Simulation summary

ClF2GeRb in P2_1/m, (010) slab, 12.0-Å-thick slab by SG4 → electron affinity χ 2.1 eV
Ti2RhSi2 in P4/mbm, Ge substituting for Si, 1 in 12 by DFT-HSE06 → energy of substitution 0.6 eV
Al2GaP3 in C222_1, (110) slab, 15.5-Å-thick slab by DFT-PBEsol → electron affinity χ 4.7 eV
Au2CuSr in R-3m, (10-10) slab, 7.7-Å-thick slab by r2SCAN+SOC (remark: doubtful) → electronic DOS in a window of about ±0.2 eV centered on the Fermi energy 0.297 states/eV per atom
wolframite-type scandium orthoniobate, Mo-on-Nb substitution, 1 in every 4 substituted by r2SCAN+rVV10 → cell spin magnetic moment 1 Bohr magnetons, maximum local spin moment 0.533 Bohr magnetons
ordered AlAs0.75Sb0.25 in Cm, S-on-As substitution (site 4 of 4), 4.17% S doping by DFT-r2SCAN → lattice parameter along the a axis 13.43 angstrom, lattice constant b 8.179 angstrom, lattice parameter c 9.786 angstrom, average bond length at the dopant site (4 nearest neighbors) 2.506 angstrom, relative variation of the volume per atom -0.093 %
Ba4Br5P in Immm by optB88-vdW → electron effective mass 0.49 m0
HfNTi2 in Cmmm, Cr-on-Ti substitution, 1 in every 18 substituted by WC → electronic DOS in a window of about ±0.4 eV centered on the Fermi energy 0.570 states/eV per atom
delafossite silver gallate in R-3m, Cr-on-Ga substitution, 1 in every 7 substituted by MS1 → cell spin magnetic moment 3 Bohr magnetons, maximum local spin moment 2.849 Bohr magnetons
Ca2SnS4 in Pbam by DFT-PBEsol → heat of formation -1.4 eV/atom
A15 IrMo3, Bi-on-Mo substitution, 1 in every 24 substituted by DFT-PBEsol → energy of substitution 2.5 eV
alpha-bismuth iron oxide, Nb-on-Bi substitution, 1 in every 8 substituted by PBEsol+DMFT → maximum PM-phase persistent d-shell moment 4.757 Bohr magnetons, largest unscreened (instantaneous) d-shell local moment 4.779 Bohr magnetons
In4Sn in P4/nbm, (101) slab, 9.2-Å-thick slab by PET-OMAD-S (machine-learned potential) → surface energy σ 0.4 J m⁻²
CaPb2Te3, (010)-cut slab, ≈10 Å thick, Ca → Ba substitution at the outermost Ca sites by HISS → computed smallest valence-to-conduction band gap at the same k-point 1.817 eV
Al6CaPt4 in P-6m2, Hg-on-Al substitution (5-fold site), 1 in every 18 substituted by r2SCAN+SOC (remark: doubtful: it includes the strain energy of another functional's geometry) → energy of substitution 1.9 eV
PtCuPS2 in Cmc21, neutral S vacancy (next to 2 Cu and 2 Pt), 30-atom cell, from the pure elements by PET-MAD-S 1.6 (machine-learned potential) → formation energy 2.1 eV
ScSeS in C2/m by DFT-PBEsol → electronic DOS in a window of about ±0.4 eV centered on the Fermi energy 0.151 states/eV per atom
NiAs-type titanium(II) selenide in P6_3/mmc, Ru-on-Ti substitution, 1 in every 18 substituted by DFT-PBEsol → electronic DOS in a window of about ±0.4 eV centered on the Fermi energy 0.684 states/eV per atom
ordered PbS0.625Se0.375 in Pm, Cl-on-S substitution (site 2 of 5), 1 in every 10 substituted by PET-MAD-S 1.6 (machine-learned potential) → energy of substitution -0.3 eV
AsP3 in R3, neutral P vacancy defect, 36-site supercell by r2SCAN+rVV10 → cell spin magnetic moment 1 Bohr magnetons, maximum local spin moment 0.289 Bohr magnetons
Cr4Se8Sn in F-43m, neutral antisite Sn on the Se sublattice (3-fold site), 26-site supercell by DFT-PBEsol → electronic DOS in a window of about ±0.4 eV centered on the Fermi energy 0.393 states/eV per atom, spin polarization P close to the Fermi level 7.73 %, cell spin magnetic moment 22.17 Bohr magnetons, maximum local spin moment 2.848 Bohr magnetons
FGaSe in Pnnm, 2D form, thickness 1 layer by r2SCAN+D3(BJ) → ionization energy 7.9 eV
germanium disulphide in P4_2/nmc, Rh-on-Ge substitution, 1 in every 8 substituted by SOGGA11 (remark: doubtful: the moment doesn't fit the electron count, so bands are partly filled on this k-mesh) → cell spin magnetic moment 0.763 Bohr magnetons, maximum local spin moment 0.260 Bohr magnetons
Ge4NiRu in I4/mcm, Ga-on-Ge substitution, 12.5% Ga doping by vdW-DF2 → electronic DOS in a window of about ±0.4 eV centered on the Fermi energy 0.533 states/eV per atom
C4F4N4SSe3Sn4 in Pm by DFT-HSE06 (remark: doubtful: it includes the strain energy of another functional's geometry) → excess enthalpy over a mechanical mixture of Pnma SnSCNF and Pnma SnSeCNF -0.046 meV per atom
CoIr2Zn in I-4m2, (100) slab, 7.4-Å-thick slab by HSE12s → electronic DOS in a window of about ±0.2 eV centered on the Fermi energy 0.378 states/eV per atom, spin polarization P close to the Fermi level -13.66 %, maximum local spin moment 2.633 Bohr magnetons
Zr4NbN5 in R-3m, neutral Zr vacancy (site 1 of 2), 30-atom cell, from the pure elements by DFT-PBEsol → formation energy 3.2 eV
ordered Sn0.375Ge0.625Se0.125Te0.875 in P1, Al-on-Ge substitution (site 5 of 5), 1 in every 10 substituted by DFT-PBEsol → energy of substitution -0.1 eV
Ir2Mg2Si in C2/m, Au-on-Ir substitution, 1 in every 12 substituted by DFT-PBEsol → electronic DOS in a window of about ±0.4 eV centered on the Fermi energy 0.372 states/eV per atom
CGe2Si2 in Imm2 by DFT-r2SCAN → electronic DOS in a window of about ±0.4 eV centered on the Fermi energy 0.078 states/eV per atom
MgYScPd3 in I4/mmm by vdW-DF2 → volume per atom 20 Å³ per atom
CaGa6Pd4 in P-6m2, Al-on-Ga substitution (11-fold site), 8.33% Al doping by DFT-PBEsol → electronic DOS in a window of about ±0.4 eV centered on the Fermi energy 0.348 states/eV per atom